Calculated properties

r²SCAN+rVV10 gives the reaction Si-CH3 + CH3OH → Si-OCH3 + CH4 of one molecule with one Si-CH3 bond in non-crystalline SiC hydrogenated to 42 at.% H (cell formula Si40C44H60) (for one 1.85 Å bond chosen for a low-energy transition state, attacked Si bonded to 4 C, leaving C bonded to 3 H and 1 Si at 105°, 111° and 116° to that bond) (remark: the glass is a bond-switching model) a ZPVE contribution to the reactant-complex energy (w.r.t. the infinitely separated molecule and glass) of 0.09 eV, a zero-point correction to ETS, with the free gas and the empty glass as reference of -0.08 eV and a ZPE of products minus ZPE of reactants (free gas and empty glass as reactants, by-product removed to the gas phase) of 0.00 eV. r²SCAN+rVV10 gives fluorinated rutile GeO2(110) with 5.6 terminal F/nm² and 5.6 bridging F/nm², plus 3.7 adsorbed HF/nm² (1.07 nm^2 surface supercell) (remark: a rebuilt layer, which a real surface needn't reach; sensitive to the slab's thickness) a mean net atomic charge (Bader) before modification, surface O that gains 1 added H neighbors of -1.30 e, a Q_Bader (mean, after modification) of surface O bonded to 1 added H of -1.28 e, an average initial length of the O–Ge back bonds left unbroken by the modification, for surface O atoms that bond to 1 added H of 1.898 angstrom and an average length of the unbroken O–Ge back bonds after surface modification, for surface O atoms with 1 added H attached of 1.895 angstrom. r²SCAN+rVV10 predicts that a chromium-on-lead substitution in rock-salt lead sulfide has a Bader charge on Cr for defect charge state q = +1 of 1.44 e and a Bader charge on Cr for defect charge state q = 0 of 1.24 e. RPBE on r²SCAN geometries gives manganese diffusing by the vacancy mechanism in vanadium nitride (VN) (P-6m2) (substitutional on the N site, paired with a N vacancy, chemical potentials limited by the elemental phases or spontaneous vacancy formation, competing compounds neglected) (remark: the same calculation in r2SCAN missed its lab check; a lower path may be missing; diffusion in real samples may be far faster) an Ea for diffusion, equilibrium cv, V-rich of 3.63 eV and an Ea for diffusion, equilibrium cv, N-rich of 5.58 eV. r2SCAN meta-GGA gives a Zn atom (with a share of the trapped electrons; neighbours O at 1.92, 2.07 and 2.34 Å; nearest metal In at 2.53 Å; 4.04 Å from the defect) at interstitial H (charge -1; as a hydroxyl; nearest metals Zn at 2.3 Å, Zn at 2.4 Å, Ga at 2.6 Å, Zn at 2.8 Å and Ga at 3.1 Å) in amorphous 1:2:1 indium-gallium-zinc oxide (remark: such values missed their lab check; a learned potential made the glass; metals trap two of the electrons, and in HSE06 such forms are almost never as stable as charge +1) a ⁶⁷Zn quadrupole coupling constant (C_Q) of 30.1 MHz and a η (EFG) of 0.85. r²SCAN+rVV10 predicts that antipolar ZrO2 (orthorhombic, Pbca, No. 61) with site occupancies of 6.25% Sc (cation) and 3.12% H (anion) (relaxed lattice parameters and positions (zero stress), one Zr30Sc2O62H2 SQS, no configurational averaging) has an effective coordination number around Sc of 7.0, a d_mean(Sc), bond length of 2.157 angstrom, an effective coordination number around Zr of 6.8, a d_mean(Zr), bond length of 2.147 angstrom, an effective coordination number around O of 3.5 and a d_mean(O), bond length of 2.144 angstrom. rev-vdW-DF2 predicts that the band of the Ru-S stretch of S bonded to C and three Ru (the lower in wavenumber of 2 such; one mode per cell) at the reacting site after the step EtSH → SEt* + H* (EtSH dissociates at a bond to H) on bare Ru(0001) (1.0 nm² cell) (remark: not checked against measurements; the product may have lower forms) has an absolute IR intensity A per cell (E-field perpendicular to the surface) of 0.0 km/mol. r²SCAN with half a core hole predicts that an O atom (neighbours Ga at 1.84 Å (which has 5 O), Ga at 1.88 Å (4 O), Zn at 1.96 Å (4 O)) in amorphous Ga-Zn oxide (Ga:Zn = 1:1) (defect-free, quenched sample 3, 1 eV broadening, energy scale calibrated to ZnO's measured peak) (remark: not checked against measurements; a learned potential made the glass) has a X-ray absorption cross-section σ at O K-edge peak 1 of 3 of 0.69 Mb, an oxygen K-edge photoabsorption cross section at peak 2 of 3 of 1.07 Mb and an O K-edge absorption cross section at the 3rd of 3 peaks of 1.00 Mb. r²SCAN ΔSCF gives an O atom (of a hydroxyl; neighbours In at 2.18 Å (which has 6 O), In at 2.19 Å (5 O), In at 2.32 Å (6 O); H at 0.983 Å; 0.98 Å from the defect) at interstitial H (charge +1; as a hydroxyl; nearest metals Zn at 2.3 Å, In at 2.4 Å, In at 2.4 Å, In at 2.6 Å and In at 3.7 Å) in amorphous InZnO_x (In/Zn = 5/1) (remark: a learned potential made the glass; without the cell's charged background, about 0.2 eV higher per unit of positive charge) an O 1s chemical shift in binding energy, referenced to the average of all O sites in the defect-free film of 1.61 eV. optB88-vdW//rev-vdW-DF2 predicts that the reaction TiF4(g) + 37/12 SiH3CH3(g) → TiSi2(s) + 1/3 SiF3CH3(g) + 3/4 SiF4(g) + 13/4 H2(g) + 11/4 CH4(g) (remark: this method missed its lab check, putting depositions too far uphill) has an electronic contribution to the reaction energy of -1.81 eV, a reaction free energy ΔG(T = 200 °C, pi = 1 bar for each gas) of -2.95 eV, a reaction free energy ΔG(T = 300 °C, pi = 1 bar for each gas) of -3.20 eV and a reaction free energy ΔG(T = 400 °C, pi = 1 bar for each gas) of -3.45 eV. rev-vdW-DF2 gives a bilayer of HfSSe (S-Hf-Se from the bottom) on HfSSe (Se-Hf-S from the bottom) in AcB AcB stacking (stacking sequence read from the bottom up, capital letters denote anions) (remark: not checked against measurements; sensitive to the choice of valence shells) an energy of this stacking minus that of AcB CbA stacking of -26.00 meV per unit cell and a vdW gap d_vdW (atomic plane to atomic plane) of 2.954 angstrom. r2SCAN meta-GGA gives normal Hf-O bond near the interface of a-HfO2 on a-SiO2 (0.9 Å into the amorphous HfO2 from interface 2, total charge 0, reaction: Hf-O + H2 → Hf-H + H-O) (remark: one path at one site in one model; the bonds that change differ from those named; not checked against measurements) an initial-state energy on the reaction path, measured from the bare neutral site and isolated H2 of 0.45 eV, a relative energy of the transition state (zero: separated neutral site and H2 gas molecule) of 1.84 eV and a relative energy of the final state (zero: separated neutral site and H2 gas molecule) of 1.26 eV. RPBE gives the surface Mo vacancy on C11b MoSi2(001) with Si termination (bulk-terminated, minimum-surface-energy termination) (remark: the same calculation in r2SCAN missed its lab check on pure metals' adatoms; a lower path may exist; this ideal face wouldn't be stable in equilibrium) a migration activation energy of 2.65 eV. B3LYP-D4/C-PCM predicts that HF-mediated Si–N bond cleavage in the SiF3-NHSiH3 cluster model of SiN_x in water (1 explicit waters beyond the reactants, c(etchant) = 1 mol/L, associative) (remark: this method missed its lab check; rough, as its top isn't a saddle; ωB97M-V's Si-N barriers are far below those from measured etch rates) has a Gibbs free energy increase at 25 °C between the two points that define the ωB97M-V barrier of 55.0 kJ/mol. r²SCAN+rVV10 predicts that an antipolar Pbca Hf0.5Zr0.5O2 (001) slab in vacuum (6 cation layers) (indexed on a 10.0 × 5.2 × 5.1 Å cell, Hf and Zr in alternate planes, bare, doped with 1 Si for Hf per 53 Å² cell, dopants in the second cation layer) (remark: not checked against measurements) has a mean effective coordination number (ECoN) of Si of 4.7, an average bond length d_avg at the Si site of 1.725 angstrom, an average net Bader charge per Si atom of 3.22 e and a mean Δ(bond vector) far from dopants of 0.02 angstrom. RPBE on rescaled r²SCAN geometries predicts that phosphorus trapped by the nitrogen vacancy in molybdenum mononitride (MoN) (Pnma) (P neighbouring 6 Mo and 6 N, vacancy creation included, P from PH3 precursor giving off H2, N removed to its elemental phase) (remark: not checked against measurements; the defect's cell may have distorted, which slightly raises its energy) has a heat of solution without zero-point correction of 1.90 eV and a solution energy E_sol with r²SCAN ZPE of 1.76 eV. r2SCAN meta-GGA gives interstitial H in amorphous In-Si-O with an In/Si atomic ratio of 14/1 (charge +1 (hydroxyl), O–In bond lengths 2.24, 2.27 and 2.37 Å, H to next O 2.07 Å) (remark: a learned potential made the glass; this method's wavenumbers just missed their lab check) a harmonic O-H stretching frequency of 3600 cm-1, an O–H bond distance of 0.973 angstrom and a QB(H) of 0.58 e. rev-vdW-DF2 predicts that an antiparallel bilayer of CdI2-type ZnBr2 on PtSe2 sliding from AbC AcB to AbC BaC stacking (site letters run upward, cations lowercase and anions uppercase, layers constrained to equal in-plane lattice constants) (remark: not checked against measurements; sensitive to the choice of valence shells) has an interlayer adhesion energy in AbC BaC stacking of 15.47 meV/Å², a barrier height for sliding out of AbC BaC stacking of 14.65 meV per unit cell, a sliding barrier per unit area out of AbC BaC stacking of 1.220 meV/Å², a barrier height for sliding out of AbC AcB stacking of 11.80 meV per unit cell and a maximum interlayer shear stress for sliding out of AbC BaC stacking of 265 MPa. r²SCAN+rVV10 predicts that missing O atom near the interface of a SiO2 film on Si(001) (5.9 Å into the amorphous SiO2 from interface 1, total charge 0, reaction: Si-Si + a free H atom → Si• + H-Si, or a bridge of H) (remark: one path at one site in one model; more than one step, with one saddle converged; not checked against measurements) has a reverse activation energy of 1.01 eV. HSE06 hybrid DFT predicts that S on Si's site next to Sn on Si's site in diamond cubic Si (Fd-3m) (charge +1, spin 1/2, about C3v symmetry, nucleus: S with 3 Si at 2.41 to 2.42 Å and 1 Sn at 2.65 Å, part of the defect, 2.41 Å from the atom with the most spin) (remark: probably depends on the cell's size; the isotropic part lacks core polarization) has a ³³S HFC tensor principal component (smallest in magnitude) of 303 MHz, a ³³S principal hyperfine coupling constant of intermediate magnitude of 303 MHz and a sulfur-33 hyperfine interaction principal value of greatest magnitude of 307 MHz. HSE06 on r²SCAN geometries predicts that cubic ZnS (F-43m) doped with Al on 3.12% of the Zn sites (8.0×10²⁰ cm⁻³) (periodic neutral impurities, r2SCAN lattice of the undoped host, spin-orbit coupling neglected) (remark: not checked against measurements) has a M_rms·V_cell for dopant scattering of electrons (q = 0.58 Å⁻¹, states 1.17 eV from Ec) of 21 eV Å³. r²SCAN with half a core hole predicts that the mean spectrum of 8 random O atoms in amorphous GaZnO_x (Ga/Zn = 1/2) (pristine structure from quench run 6, 1 eV line broadening, absolute energy scale set by the measured peak of ZnO) (remark: not checked against measurements; a learned potential made the glass) has a X-ray absorption cross section at the single peak of the oxygen K edge of 1.16 Mb. transition-state theory on rev-vdW-DF2//r²SCAN+rVV10 predicts that the reaction O-H* + WCl5 → O-WCl4* + HCl (first ligand exchange) on monoclinic HfO2(-111) ALD starting surface with 2.3 terminal hydroxyls and 2.3 bridging hydroxyls (OH) per nm² (periodic surface cell, 1.31 nm²) (remark: r2SCAN+rVV10 missed its lab check on barriers; a higher saddle may lie on the way; other bonds change too) has a log10 k_ads→TS (k in s⁻¹) at 100 °C of -4.1, a log10 k_ads→TS (k in s⁻¹) at 200 °C of -0.4, a log10 k_ads→TS (k in s⁻¹) at 300 °C of 2.0 and a log10 k_ads→TS (k in s⁻¹) at 400 °C of 3.7. r²SCAN+rVV10 predicts that a single O atom interacting with a perfect free-standing monolayer of 1H-WSe2 (sitting at the deepest site available to it) (remark: a lower site may be missing) has a distance from the midplane of the sheet of 0.00 angstrom, a net atomic charge of O from Bader analysis of -1.17 e, a magnetic moment on O within the projector augmented-wave sphere of 0.00 μB, a minimum interatomic distance d_min between guest oxygen and the sheet's tungsten of 1.99 angstrom, a maximum atomic displacement in the sheet of 0.13 angstrom and a total spin magnetic moment of 0.00 μB.